## Sb5/Al(111), lowest form found, unreacted with the surface
r²SCAN+rVV10 results
remark: this method missed its lab check
binding energy per atom against isolated adatoms (positive if bound): -0.20 eV
energy to detach one atom as an isolated adatom: -0.16 eV
binding energy per atom against free atoms (positive if bound): 3.06 eV
energy to split into adsorbed clusters of 3 and 2 atoms: -0.19 eV

## Bi_5 cluster on W(110) with a 1/2 ML (2×1) O overlayer in threefold hollows, lowest form found, unreacted with the surface
RPBE results
remark: the same calculation in r2SCAN+rVV10 missed its lab check; a cluster changed between flat and heaped in this method; the flat form isn't level
binding energy per atom against isolated adatoms (positive if bound): -0.18 eV
binding energy per atom against free atoms (positive if bound): 2.16 eV
energy to split into adsorbed clusters of 3 and 2 atoms: -0.67 eV

## 5-atom rhenium nucleus on the clean GaN(10-10) surface, lowest form found, unreacted with the surface
rev-vdW-DF2 results
remark: the same calculation in r2SCAN+rVV10 missed its lab check; a larger cell may hold a lower, longer shape; rests on an intact structure that is metastable against reacting with the surface
binding energy per atom against isolated adatoms (positive if bound): 1.78 eV
energy to detach one atom as an isolated adatom: 2.45 eV
energy to split into adsorbed clusters of 3 and 2 atoms: 2.90 eV

## a 6-atom Sn cluster on bare TiC(100), lowest form found, unreacted with the surface
RPBE results
remark: the same calculation in r2SCAN+rVV10 missed its lab check; a larger cell may hold a lower, longer shape
binding energy per atom against isolated adatoms (positive if bound): 0.85 eV
energy to detach one atom as an isolated adatom: 0.76 eV
binding energy per atom against free atoms (positive if bound): 3.00 eV
energy to split into adsorbed clusters of 4 and 2 atoms: 0.34 eV
energy to split into adsorbed clusters of 3 and 3 atoms: 0.47 eV

## a 4-atom Co cluster on α-cristobalite SiO2(101) with 4.9 Si-H per nm², lowest form found, unreacted with the surface
r²SCAN+rVV10 results
remark: this method missed its lab check; rests on an intact structure that is metastable against reacting with the surface
binding energy per atom against isolated adatoms (positive if bound): 1.94 eV
energy to detach one atom as an isolated adatom: 2.95 eV
binding energy per atom against free atoms (positive if bound): 2.38 eV
energy to split into adsorbed clusters of 2 and 2 atoms: 3.14 eV

## Ni3 cluster on H-terminated Si(111) (one H per top Si atom), lowest form found, including any reaction with the surface
PBEsol results
remark: the same calculation in r2SCAN+rVV10 missed its lab check; an atom lies within the surface; includes the cost of raising sunken adatoms to the surface; it reacts with the surface, and a lower structure may well be missing
binding energy per atom against isolated adatoms (positive if bound): 0.17 eV

## Sb4/Ag(111), lowest form found, unreacted with the surface
PBEsol results
remark: the same calculation in r2SCAN+rVV10 missed its lab check
binding energy per atom against isolated adatoms (positive if bound): 0.45 eV
energy to detach one atom as an isolated adatom: 0.47 eV
binding energy per atom against free atoms (positive if bound): 3.44 eV
energy to split into adsorbed clusters of 2 and 2 atoms: 0.84 eV

## 6-atom zinc cluster supported on β-Si3N4(10-10) bearing 4.5 NH2 and 4.5 NH per square nanometre, lowest form found, unreacted with the surface
HSE06+D3(BJ)//r²SCAN+rVV10 results
remark: the same calculation in r2SCAN+rVV10 missed its lab check; a lower structure may have been missed
binding energy per atom against isolated adatoms (positive if bound): 0.17 eV
binding energy per atom against free atoms (positive if bound): 0.57 eV
energy to split into adsorbed clusters of 4 and 2 atoms: 0.22 eV

## 2-atom molybdenum nucleus on the clean GaAs(110) surface, lowest form found, including any reaction with the surface
rev-vdW-DF2 results
remark: the same calculation in r2SCAN+rVV10 missed its lab check; may include a change of the surface itself; an atom lies within the surface; it reacts with the surface, and a lower structure may well be missing
binding energy per atom against isolated adatoms (positive if bound): 0.58 eV

## 3-atom Ni nanocluster on the (0001) face of 4H-SiC, with one hydrogen atom bound to each outermost silicon atom, lowest form found, including any reaction with the surface
PBEsol results
remark: the same calculation in r2SCAN+rVV10 missed its lab check; it reacts with the surface, and a lower structure may well be missing
binding energy per atom against isolated adatoms (positive if bound): 0.29 eV
energy per atom relative to the bulk metal: 1.19 eV
binding energy per atom against free atoms (positive if bound): 4.27 eV

## Sb_2 on the Ru(0001) surface with θ_H = 1 ML in fcc hollows, lowest form found, unreacted with the surface
RPBE results
remark: the same calculation in r2SCAN+rVV10 missed its lab check; includes the adatoms' reaction with the surface's H
binding energy per atom against isolated adatoms (positive if bound): -0.04 eV
energy to detach one atom as an isolated adatom: -0.07 eV

## Ru2 on F-terminated α-Al2O3(0001) (bridging F density 15.3 nm⁻²), lowest form found, unreacted with the surface
PBEsol results
remark: the same calculation in r2SCAN+rVV10 missed its lab check
binding energy per atom against isolated adatoms (positive if bound): 2.24 eV
energy to detach one atom as an isolated adatom: 4.48 eV
energy per atom relative to the bulk metal: 5.51 eV
binding energy per atom against free atoms (positive if bound): 2.26 eV